First-principles data

Q: What does r²SCAN give for Rh3Cu6In2Sn (space group C2/m)?
A: The mean atomic volume is 14.2 A^3/atom.